compound & case & theory & remark & G(reactant complex) − G(separated reactants) at 25 °C [kJ mol⁻¹] & Gibbs free energy change for forming the intermediate adduct from the separated reactants at 25 °C [kJ mol⁻¹] & G(TS2) − G(separated reactants) at 25 °C (TS2: Si–O formation, Si–Si and O–O cleavage, 2 H transfers) [kJ mol⁻¹] & free energy of the product complex with respect to the isolated reactants at 25 °C [kJ mol⁻¹] \\
\hline
the aqueous oxidation of the Si-Si bond of SiH(OSiH3)(SiH3)-SiH3 (a cluster model of silicon's native oxide) by H2O2 & 3 further explicit waters, etchant at 1 mol/L, multistep oxidation & ωB97M-V/SMD//B3LYP-D4 & this method missed its lab check & 29.0 & 75.1 & 93.6 & -497.6 \\